Within r2SCAN+rVV10, InSbO3 (P21/c) is found to have a density of 5.94 g/cm³, an energy above competing phases of 136 meV/atom and a cohesive energy of 4.34 eV/atom.
orthorhombic Ga2GeO5 (Cmcm, no. 63) was studied in r2SCAN, where its density equals 5.67 g/cm³, its energy above competing phases equals 56 meV/atom and its cohesive energy equals 4.90 eV/atom. Experiment gives Ga2GeO5 (Pnnm) a density of 4.98 g/cm³.
ScSbN (Cmce) was studied in r2SCAN+rVV10, where its density equals 5.53 g/cm³, its energy above competing phases equals 75 meV/atom, its cohesive energy equals 5.36 eV/atom and its states at Fermi level equals 0.07 per eV per atom.
Within r2SCAN+rVV10, triclinic Al3BiTe6 (P-1, no. 2) is found to have a density of 5.01 g/cm³, an energy above competing phases of 61 meV/atom and a cohesive energy of 3.28 eV/atom.
Within r2SCAN+rVV10, triclinic As3S6Sc (P-1, no. 2) is found to have a density of 2.98 g/cm³, an energy above competing phases of 67 meV/atom and a cohesive energy of 3.80 eV/atom.
tetragonal Co3Cu4H5Pd2 (I4/mmm, no. 139) was studied in r2SCAN, where its density equals 8.77 g/cm³, its energy above competing phases equals 95 meV/atom, its cohesive energy equals 3.50 eV/atom and its states at Fermi level equals 0.22 per eV per atom.
trigonal Hf2NSc (P3m1, no. 156) was studied in r2SCAN, where its density equals 10.23 g/cm³, its energy above competing phases equals 14 meV/atom, its cohesive energy equals 6.47 eV/atom and its states at Fermi level equals 0.35 per eV per atom.
Within r2SCAN, orthorhombic N2OTa2 (Pmn2_1, no. 31) is found to have a density of 11.75 g/cm³, an energy above competing phases of 42 meV/atom, a cohesive energy of 7.47 eV/atom and a states at Fermi level of 0.01 per eV per atom.
HfMoFeCo3Al2 (Pmm2) was studied in PBEsol, where its density equals 9.12 g/cm³, its energy above competing phases equals 73 meV/atom and its states at Fermi level equals 0.46 per eV per atom.
Within PBEsol, trigonal CSn2V6 (P-3m1, no. 164) is found to have a density of 7.41 g/cm³, an energy above competing phases of -11 meV/atom and a states at Fermi level of 0.77 per eV per atom.
ZnAl2Si2 (C2/m) was studied in r2SCAN, where its density equals 3.34 g/cm³, its energy above competing phases equals 47 meV/atom, its cohesive energy equals 3.55 eV/atom and its states at Fermi level equals 0.21 per eV per atom.
Within r2SCAN+rVV10, monoclinic Cr2IrSe5 (Cm, no. 8) is found to have a density of 7.33 g/cm³, an energy above competing phases of 61 meV/atom, a cohesive energy of 4.19 eV/atom and a states at Fermi level of 0.22 per eV per atom.